First-principles data

Crystal & Symmetry & Method & Remark & Result \\
\hline
Ba2RbSbO & P4/mmm & GGA-PBEsol & without LO-TO splitting & top zone-centre optical mode 282 cm⁻¹ \\
nickel silver germanide Ni2AgGe & P4/mmm & N12 & doubtful: it relaxed to a cell whose proportions differ from the given one's by over 8% & E_f -0.13 eV/atom \\